formula, system, method, remark, "infrared intensity (per cell, field normal to the surface) [km/mol]"
α-cristobalite SiO2(101) with 4.9 single silanols per nm², "band of the O-H stretch of hydrogen-bonded OH bonded to Al and Si (one mode per cell) at the reacting site after the step O-SiMe3* + AlMe3 → O-AlMe2* + SiMe4 (earlier: SiMe3(NMe2) binds at O-H and loses NMe2 as HNMe2), 1.6 nm² cell", rev-vdW-DF2, not checked against measurements; the product may have lower forms, 0.2